First-principles data

r2SCAN run on Mn substituting for Al at the Σ5 (310)[001] symmetric tilt grain boundary in CsCl-type RuAl, one solute atom per 0.84 nm² (remark: not checked against measurements) finished: minimum segregation energy over all sites, relative to a substitutional site in bulk RuAl (negative if bound) = -0.17 eV